DFT results

atomic F adsorbed on Ru/Si-terminated CsCl-type RuSi(110) precovered with 12.3 F per nm², 0.97 nm² cell by rev-vdW-DF2 (remark: the surface itself rearranges; the layer rearranges into a lower form than its reference; the layer has a lower arrangement that the search missed; may include a further rebuilding of the surface) -> smallest bond length between F of the adsorbate and Si of the surface 1.66 Å, smallest bond length between F of the adsorbate and Ru of the surface 2.37 Å